Simulation summary

Calculations on an isolated 3.1 nm thick (111) slab of Cu in Fm-3m, #225 (15 atomic layers, with 9 N atoms/nm² adsorbed in an ordered layer on the top face, 300 K, current along [1-21]) with RPBE on rescaled r²SCAN geometries (remark: not checked against measurements) yield a ballistic conductance per unit width at E − EF = -0.2 eV of 36.4 G₀/nm, a ballistic conductance per unit width at E − EF = -0.1 eV of 36.7 G₀/nm, a ballistic conductance per unit width at E − EF = +0.1 eV of 35.1 G₀/nm and a ballistic conductance per unit width at E − EF = +0.2 eV of 32.6 G₀/nm.
Calculations on an isolated 0.94 nm thick (110) slab of Rh in Fm-3m, #225 (7 atomic layers, 300 K, current along [1-10]) with r²SCAN (remark: not checked against measurements; magnetic here, unlike the bulk, perhaps spuriously; functionals differ widely on its moments; another spin state competes) yield a ballistic conductance per unit width at E − EF = -0.2 eV of 20.0 G₀/nm, a ballistic conductance per unit width at E − EF = -0.1 eV of 20.8 G₀/nm, a ballistic conductance per unit width at E − EF = +0.1 eV of 21.5 G₀/nm and a ballistic conductance per unit width at E − EF = +0.2 eV of 20.7 G₀/nm.